Calculated properties

tetragonal ordered PbSe₀.₂Te₀.₈ [I4/mmm], (110) facet, d_slab = 6.4 Å
functional: DFT-PBEsol
specific surface energy: 0.16 J/m^2

tetragonal PbSi₄C₅ [I-4], Vac_Si[0], calculated in a cell of 30 atoms
functional: DFT-r2SCAN
remark: doubtful: the moment doesn't fit the electron count, so bands are partly filled on this k-mesh
calculated max. energy gap near EF: 0.615 eV
calculated E_LUMO − E_HOMO: 0.000 eV

trigonal SnO₂ [P3₁21]
functional: DFT-PBEsol
calculated max. energy gap near EF: 1.817 eV
calculated E_LUMO − E_HOMO: 1.817 eV
measured: SnO2 (P42/mnm): band gap 3.54 eV

MgZnO2 [P4/mmm]
functional: DFT-PBE
remark: doubtful
static dielectric constant κ: 17.8

TaTiO4 [Cmmm], (010) surface, 13.6 Å film
functional: SevenNet-0 (machine-learned potential)
specific surface energy: 0.56 J/m^2

trigonal GeSiC [P3m1], (11-20) facet, d_slab = 8.3 Å
functional: DFT-PBE
average nearest-neighbor distance: 1.939 Å
separation of the film's two opposite outermost atomic planes: 9.215 Å
minimum nearest-neighbour distance: 1.826 Å

GaAl2BAs4 [Cm], neutral Al vacancy (site 1 of 2), 32-atom cell
functional: DFT-PBEsol
calculated E_LUMO − E_HOMO: 0.000 eV

tetragonal ordered Mg₀.₅Cd₀.₅O [P4/mmm]
functional: PBE+D3(BJ)
Debye temperature ΘD from the average sound velocity: 505.4 K